- non-crystalline InGaZnO4 formed by cooling at 270 kelvin per picosecond, O atom (neighbours Ga at 1.84 Å (which has 4 O), Zn at 2.01 Å (4 O), Zn at 2.08 Å (4 O), Zn at 2.10 Å (4 O); 2.9 Å from the defect) at interstitial H (charge -1; as H on metal; nearest metals Zn at 1.6 Å, In at 1.9 Å, Zn at 2.9 Å, In at 3.1 Å and Ga at 3.2 Å): r²SCAN ΔSCF (remark: not checked against measurements; a learned potential made the glass; usually not the lowest form at this charge; without the cell's charged background, about 0.2 eV higher per unit of positive charge) O 1s core-level binding energy shift relative to the O average in the defect-free film 0.30 eV
- Si-N bond-breaking reaction of the SiON model cluster Si(OSiH3)(NH2)2-NHSiH3 by acid hydrolysis with H3O⁺ as the aqueous etchant, plus 3 explicit H2O, etchant conc. 1 M, proceeding associatively: B3LYP-D4/C-PCM (remark: this method missed its lab check; probably overstates the barrier, as another protonated group would leave first; ωB97M-V's Si-N barriers are far below those from measured etch rates) Gibbs free energy increase at 25 °C between the two points that define the ωB97M-V barrier 57.8 kJ mol⁻¹
- elementary step CHOH* + * → HCO* + H* on NiSi2(111) with Si termination: harmonic transition-state theory on rev-vdW-DF2 (remark: this method missed its lab check on barriers) log10 of the forward rate constant in s⁻¹ at 200 °C 10.3, log10 of the forward rate constant in s⁻¹ at 300 °C 10.8, log10 of the forward rate constant in s⁻¹ at 400 °C 11.1, log10 of the site-normalized backward rate constant in s⁻¹ at unit coverages, 300 °C 5.9
- diamond cubic elemental silicon (Fd-3m), lattice vacancy adjacent to the H interstitial, lowest-energy configuration for each charge state: HSE06 (remark: the spin is unsure) lowest principal elastic dipole moment at charge -1 and EF = Ev (positive sign: defect expands the lattice) -7.4 eV, second-largest principal value of the elastic dipole tensor Pij at q = -1 with the Fermi level at the valence band edge (positive sign for expansion) -7.4 eV, largest eigenvalue of the defect force-dipole tensor at charge -1, with the Fermi level at the valence band edge (positive when the defect expands the lattice) 0.7 eV
- α-Al2O3 (0001) (hydroxylated, bridging OH: 15.3 nm⁻²), surface Al atom (bonded to 5 O; 1.3 Å below the adsorbate-free surface's top heavy atom) beside the adsorbed product of the step OH* + MeSO3H → O3SMe* + H2O, surface concentration Γ = 0.73 nm⁻²: HSE06 ΔSCF on r²SCAN+rVV10 geometries (remark: its lab check passed, but had no case like this; its calibration, in a metal, may not carry over; the product may have lower forms) Al 2p3/2 core-electron binding energy (CEBE) from the adsorbate-free substrate's vacuum level on a scale anchored to one measured line 77.96 eV
- ferroelectric orthorhombic hafnium dioxide, C interstitial: r2SCAN (remark: the spin is unsure; a lower state may be missing) unpaired electron count at charge +4 0.0, unpaired electron count at charge +2 0.0, unpaired electron count at charge +1 1, unpaired electron count at charge 0 0.0, unpaired electron count at charge -1 1, unpaired electron count at charge -2 0.0
- the gas-phase reaction HfCl4(thf) → HfCl4 + THF, thf: tetrahydrofuran: r²SCAN-D4//PBE0-D3(BJ) (remark: not checked against measurements) bond dissociation enthalpy at 298 K 84.8 kJ mol⁻¹
- amorphous In-Ga-Zn-O (In:Ga:Zn = 3:1:1), In atom (bonded to 5 O and 1 H; to 6 O without the defect; 2.17 Å from the defect) at an O vacancy holding one H (charge +1; as H on metal; the missing O was bonded to 2 In, 1 Ga and 1 Zn; nearest metals Ga at 1.9 Å, In at 2.4 Å, In at 2.5 Å, Zn at 2.6 Å and In at 3.4 Å): HSE06 on r²SCAN geometries (remark: such values missed their lab check, which had only other elements; a learned potential made the glass) ¹¹⁵In C_Q 226 MHz